Zn5Au3Ag in P63/mcm | r²SCAN | formation energy -0.18 eV/atom
HgCuI3 in C2/m | r2SCAN+rVV10 | atomic volume 35.8 Å³/atom
AuSb4 in P21/c | HSE | theoretical band gap including spin-orbit coupling 0.00 eV
CaPtB2O6 in R-3 | r²SCAN | electron mass m* in the basal (ab) plane 2.4 m0 | effective mass of electrons along the crystallographic c axis 3.5 m0
Zr8Pd3Au in P4/mmm | r²SCAN | Fermi-level DOS including spin-orbit effects 0.58 per eV per atom
Fe3VNb2 in R-3m | r²SCAN | DOS(EF) 0.62 per eV per atom
KTl2LuF6 in I4/m | r²SCAN | splitting of the top two valence bands 0.03 eV
BaCoCr2O8 in C2/m | r2SCAN+U | Ba 5p orbital occupancy per atom 5.9 | occupied Ba 5p band center relative to the valence band maximum -11.08 eV | Co 3d orbital occupancy per atom 7.1 | occupied Co 3d band center relative to the valence band maximum -2.69 eV | Cr 3d orbital occupancy per atom 3.9 | occupied Cr 3d band center relative to the valence band maximum -4.52 eV